Calculated properties

When an F atom (in C2HF3O2; bonded to C; one of 3 alike) of reacted CF3COOH (turned into C3H4F3O2 (with CH3 from the slab, on Si)) on α-cristobalite SiO2(101) with 2.4 OSiMe3 and 2.4 OH per nm² (coverage 0.61 per nm²) is calculated with r2SCAN ΔSCF on r2SCAN+rVV10 geometries (remark: not checked against measurements; one of several forms of this termination; other products may be lower), the E<sub>B</sub>(F 1s) − E<sub>B</sub>(F 1s, F bonded to C in CF<sub>3</sub>COOH gas) is -1.55 eV, the initial-state term of ΔE<sub>B</sub>(F 1s) relative to F attached to C in CF<sub>3</sub>COOH gas is -0.73 eV and the F 1s core-level shift minus its initial-state part, relative to F bonded to C in gas-phase CF<sub>3</sub>COOH is -0.82 eV. We ran HSE06 ΔSCF on r2SCAN+rVV10 geometries on an F atom (bonded to Si, and to Al of the surface; F-Si 1.81 Å, F-surface Al 1.76 Å; one of 2 alike) of intact adsorbed SiF4 on amorphous Al2O3 with 7.2 F per nm² (coverage 0.90 per nm²) (remark: not checked against measurements; one small patch, and a learned potential made the glass; the surface is metastable, as it has a lower form; at best metastable, as a reacted form is lower; a bond of the surface opens) and found that its E<sub>B</sub>(F 1s) − E<sub>B</sub>(F 1s, F bonded to Si in SiF<sub>4</sub> gas) is -0.48 eV. We ran PBEsol ΔSCF on r2SCAN+rVV10 geometries on an F atom (bonded to W, and to Al of the surface; one of 3 alike) of intact adsorbed WF6 on bare AlN (10-10) substrate (surface coverage 1.08 nm⁻²) (remark: not checked against measurements; partly dissociated, with a bond stretched by over 18%; at best metastable, as a reacted form is lower; less sure, as electrons probably drifted into a level that the hole pulls down) and found that its E<sub>B</sub>(F 1s) − E<sub>B</sub>(F 1s, F bonded to W in WF<sub>6</sub> gas) is -2.33 eV. We ran PBEsol ΔSCF on r2SCAN+rVV10 geometries on an F atom (bonded to Si of the surface; F-surface Si 1.58 Å; one of 2 alike) of reacted NF3 (split into N (on Si) and 3 × F (on Si)) on Si(100)-(2×1), with one Cl on each dimer atom (coverage 0.85 per nm²) (remark: not checked against measurements; other products may be lower) and found that its E<sub>B</sub>(F 1s) − E<sub>B</sub>(F 1s, F bonded to N in NF<sub>3</sub> gas) is -3.08 eV. We ran r2SCAN ΔSCF on r2SCAN+rVV10 geometries on an F atom (bonded to Ti of the surface) of reacted hexafluorobutadiene (split into C4F5 (on Ti) and F (on Ti)) on bare TiN (100) substrate (surface coverage 0.86 nm⁻²) (remark: not checked against measurements; other products may be lower) and found that its F 1s binding energy plus the adsorbate-free surface's work function, minus the 1s binding energy of F bonded to C in gaseous C<sub>4</sub>F<sub>6</sub> at 1.35 Å from its heavy neighbor is -7.06 eV, its initial-state part of the F 1s shift (relative to F bonded to C in gaseous C4F6, 1.35 Å from its heavy neighbour, after adding the adsorbate-free surface's work function) is -3.80 eV and its final-state (screening) part of the F 1s shift (relative to F bonded to C in gaseous C4F6, 1.35 Å from its heavy neighbour, after adding the adsorbate-free surface's work function) is -3.26 eV. When an F atom (bonded to Mo, and to Ru of the surface; one of 3 alike) of intact adsorbed MoF6 on Ru(0001), with a quarter layer of O in hcp hollows (2×2) (coverage 0.99 per nm²) is calculated with RPBE ΔSCF on r2SCAN+rVV10 geometries (remark: not checked against measurements; partly dissociated, with a bond stretched by over 18%), the F 1s BE shift (after adding the work function of the surface without adsorbates, reference: F attached to Mo in MoF<sub>6</sub> vapor) is -4.46 eV. We ran RPBE ΔSCF on r2SCAN+rVV10 geometries on an F atom (bonded to 2 Al of the surface) of reacted ClF3 (split into Cl (on Al and Ni) and 3 × F (on Al)) on bare NiAl (110) substrate (surface coverage 1.08 nm⁻²) (remark: not checked against measurements; other products may be lower) and found that its F 1s binding energy shift relative to the average over inequivalent F atoms bonded to Cl in gas-phase ClF<sub>3</sub>, with the adsorbate-free surface's work function added is -3.13 eV. We ran PBEsol ΔSCF on r2SCAN geometries on the fluorine–oxygen complex (F<sub>i</sub>–O<sub>i</sub>) in 4H-SiC (4H polytype, charge -1, on the C site with 4 Si at 1.88 to 1.90 Å, atom: F with 3 Si at 1.86 to 1.99 Å, 1 O at 2.21 Å and 5 C at 2.29 to 2.33 Å, part of the defect) (remark: such values missed their lab check, which had only other elements) and found that its F 1s core-level binding energy shift relative to substitutional F on the C site in charge state +1 is -2.81 eV. We ran r2SCAN ΔSCF on r2SCAN+rVV10 geometries on an F atom (in F5Mo; bonded to Mo, and to Ir of the surface; one of 2 alike) of the adsorbed product of the step MoF6 → MoF5* + F* on clean Ir(111) (surface coverage 0.98 nm⁻²) (remark: not checked against measurements; the product may have lower forms) and found that its F 1s BE shift (after adding the work function of the surface without adsorbates, reference: F attached to Mo in MoF<sub>6</sub> vapor) is -4.58 eV, its initial-state contribution to the F 1s core-level shift relative to F bonded to Mo in gas-phase MoF<sub>6</sub>, with the work function of the adsorbate-free surface added is -1.71 eV and its final-state relaxation contribution to the F 1s chemical shift from fluorine bonded to molybdenum in the free MoF<sub>6</sub> molecule, vacuum-referenced by adding the adsorbate-free surface's work function is -2.87 eV. When the fluorine–nitrogen complex (F<sub>O</sub>–N<sub>O</sub>) in Hf1 O4 Zr1 [Pc] (polar orthorhombic phase, Hf and Zr in alternate (001) planes, charge -2, on the O site with 2 Zr at 2.04 to 2.16 Å and 1 Hf at 2.13 Å and the O site with 2 Hf at 2.12 to 2.24 Å and 2 Zr at 2.15 to 2.26 Å, atom: F with 2 Zr at 2.23 to 2.28 Å, 1 Hf at 2.24 Å, 6 O at 2.49 to 2.83 Å and 1 N at 2.83 Å, part of the defect) is calculated with HSE06 ΔSCF on r2SCAN geometries (remark: such values missed their lab check, which had only other elements), the F 1s core-level binding energy shift relative to substitutional F on the O site in charge state +1 is -0.62 eV. When an F atom (bonded to W; one of 4 alike) of intact adsorbed WF6 on bare a-InGaZnO<sub>4</sub> (surface coverage 0.86 nm⁻²) is calculated with PBEsol ΔSCF on r2SCAN+rVV10 geometries (remark: not checked against measurements; one small patch, and a learned potential made the glass; partly dissociated, with a bond stretched by over 18%; a bond of the surface opens; less sure, as electrons probably drifted into a level that the hole pulls down), the E<sub>B</sub>(F 1s) − E<sub>B</sub>(F 1s, F bonded to W in WF<sub>6</sub> gas) is -2.01 eV. When an F atom (bonded to 3 Hf of the surface) of reacted NF3 (split into FN (on O) and 2 × F (on Hf)) on hydroxylated monoclinic HfO2(-111), with 2.3 terminal OH and 2.3 bridging OH per nm² (coverage 0.76 per nm²) is calculated with PBEsol ΔSCF on r2SCAN+rVV10 geometries (remark: not checked against measurements; other products may be lower), the E<sub>B</sub>(F 1s) − E<sub>B</sub>(F 1s, F bonded to N in NF<sub>3</sub> gas) is -4.22 eV. When an F atom (bonded to Ta, and to Al of the surface) of intact adsorbed TaF5 on bare RuAl (110) substrate (surface coverage 1.00 nm⁻²) is calculated with r2SCAN ΔSCF on r2SCAN+rVV10 geometries (remark: not checked against measurements), the F 1s binding energy plus the adsorbate-free surface's work function, minus the 1s binding energy of F bonded to Ta in gaseous TaF<sub>5</sub> at 1.84 Å from its heavy neighbor is -3.99 eV, the initial-state part of the F 1s shift (relative to F bonded to Ta in gaseous TaF5, 1.84 Å from its heavy neighbour, after adding the adsorbate-free surface's work function) is -1.24 eV and the final-state (screening) part of the F 1s shift (relative to F bonded to Ta in gaseous TaF5, 1.84 Å from its heavy neighbour, after adding the adsorbate-free surface's work function) is -2.75 eV. We ran PBEsol ΔSCF on r2SCAN geometries on oxygen-site fluorine (F<sub>O</sub>) in hexagonal GeO<sub>2</sub> (charge -1, atom: F with 1 Ge at 1.88 Å, part of the defect) (remark: such values missed their lab check, which had only other elements) and found that its F 1s core-level binding energy shift relative to substitutional F on the O site in charge state +1 is -4.86 eV. When an F atom (bonded to N of the surface) of reacted F2 (split into FH2N (with NH2 from the slab, with no bond to the surface) and F (on Si)) on β-Si3N4(0001) with 6.0 NH2 and 6.0 NH per nm² (coverage 0.67 per nm²) is calculated with r2SCAN ΔSCF on r2SCAN+rVV10 geometries (remark: not checked against measurements; other products may be lower; less sure, as electrons probably drifted into a level that the hole pulls down), the F 1s core-level shift with respect to F bound to another F in gaseous F<sub>2</sub> is -6.29 eV and the F 1s final-state shift with respect to F bound to F in gas-phase F<sub>2</sub> is -2.51 eV. When the fluorine–fluorine complex (F<sub>O</sub>–F<sub>i</sub>) in bixbyite In<sub>2</sub>O<sub>3</sub> [Ia-3] (charge 0, atom: F with 3 In at 2.11 to 2.27 Å, 1 F at 2.38 Å and 2 O at 2.63 to 2.70 Å, part of the defect) is calculated with r2SCAN ΔSCF (remark: such values missed their lab check, which had only other elements), the F 1s core-level binding energy shift relative to substitutional F on the O site in charge state +1 is -0.74 eV, the initial-state term of ΔE<sub>B</sub>(F 1s) (reference: F on the O site, defect charge +1) is -0.95 eV and the final-state contribution to the F 1s core-level shift relative to F on the O site in charge state +1 is 0.21 eV. We ran r2SCAN ΔSCF on r2SCAN+rVV10 geometries on an F atom (bonded to W, and to Ni of the surface) of intact adsorbed WF6 on clean NiSi(010) surface (indexed in Pnma with b as the shortest axis) (surface coverage 0.89 nm⁻²) (remark: not checked against measurements; the thin slab distorts; the surface is metastable, as it has a lower form; partly dissociated, with a bond stretched by over 18%; at best metastable, as a reacted form is lower) and found that its F 1s BE shift (after adding the work function of the surface without adsorbates, reference: F attached to W in WF<sub>6</sub> vapor) is -3.98 eV, its initial-state contribution to the F 1s core-level shift relative to F bonded to W in gas-phase WF<sub>6</sub>, with the work function of the adsorbate-free surface added is -1.10 eV and its final-state relaxation contribution to the F 1s chemical shift from fluorine bonded to tungsten in the free WF<sub>6</sub> molecule, vacuum-referenced by adding the adsorbate-free surface's work function is -2.88 eV. We ran r2SCAN ΔSCF on the fluorine–tin complex (F<sub>N</sub>–Sn<sub>Ga</sub>) in Ga1 N1 (charge +1, atom: F with 3 Ga at 2.01 to 2.08 Å and 2 N at 2.56 Å, part of the defect) (remark: such values missed their lab check, which had only other elements) and found that its F 1s core-level binding energy shift relative to substitutional F on the N site in charge state +2 is -1.33 eV, its initial-state term of ΔE<sub>B</sub>(F 1s) (reference: F on the N site, defect charge +2) is -1.40 eV and its final-state contribution to the F 1s core-level shift relative to F on the N site in charge state +2 is 0.07 eV. When an F atom (bonded to 3 Mo of the surface; one of 2 alike) of reacted XeF2 (split into Xe (on Mo) and 2 × F (on Mo)) on clean Mo(110) (surface coverage 0.89 nm⁻²) is calculated with r2SCAN ΔSCF on r2SCAN+rVV10 geometries (remark: not checked against measurements; other products may be lower), the F 1s BE shift (after adding the work function of the surface without adsorbates, reference: F attached to Xe in XeF<sub>2</sub> vapor) is -2.02 eV, the initial-state contribution to the F 1s core-level shift relative to F bonded to Xe in gas-phase XeF<sub>2</sub>, with the work function of the adsorbate-free surface added is 0.96 eV and the final-state relaxation contribution to the F 1s chemical shift from fluorine bonded to xenon in the free XeF<sub>2</sub> molecule, vacuum-referenced by adding the adsorbate-free surface's work function is -2.98 eV. We ran r2SCAN ΔSCF on r2SCAN+rVV10 geometries on an F atom (bonded to Si of the surface) of adsorbed atomic F on bare CoSi2(111), ending in a Si-Co-Si trilayer (coverage 0.91 per nm²) (remark: not checked against measurements) and found that its F 1s BE shift (after adding the work function of the surface without adsorbates, reference: F attached to H in HF vapor) is -4.45 eV, its initial-state contribution to the F 1s core-level shift relative to F bonded to H in gas-phase HF, with the work function of the adsorbate-free surface added is 0.21 eV and its final-state relaxation contribution to the F 1s chemical shift from fluorine bonded to hydrogen in the free HF molecule, vacuum-referenced by adding the adsorbate-free surface's work function is -4.66 eV. When the fluorine–vacancy complex (F<sub>O</sub>–V<sub>O</sub>) in rutile SnO<sub>2</sub> [P4<sub>2</sub>/mnm] (charge +1, atom: F with 3 Sn at 2.07 to 2.27 Å, part of the defect) is calculated with r2SCAN ΔSCF (remark: such values missed their lab check, which had only other elements), the F 1s core-level binding energy shift relative to substitutional F on the O site in charge state +1 is -0.64 eV, the initial-state term of ΔE<sub>B</sub>(F 1s) (reference: F on the O site, defect charge +1) is -0.44 eV and the final-state contribution to the F 1s core-level shift relative to F on the O site in charge state +1 is -0.20 eV. When an F atom (bonded to Zr of the surface; one of 2 alike) of reacted XeF2 (split into Xe (with no bond to the surface) and 2 × F (on Zr)) on hydroxylated monoclinic ZrO<sub>2</sub>(-111) surface (4.5 bridging OH/nm²) (surface coverage 0.75 nm⁻²) is calculated with r2SCAN ΔSCF on r2SCAN+rVV10 geometries (remark: not checked against measurements; other products may be lower), the E<sub>B</sub>(F 1s) − E<sub>B</sub>(F 1s, F bonded to Xe in XeF<sub>2</sub> gas) is -3.11 eV, the initial-state term of ΔE<sub>B</sub>(F 1s) relative to F attached to Xe in XeF<sub>2</sub> gas is -2.05 eV and the F 1s core-level shift minus its initial-state part, relative to F bonded to Xe in gas-phase XeF<sub>2</sub> is -1.06 eV.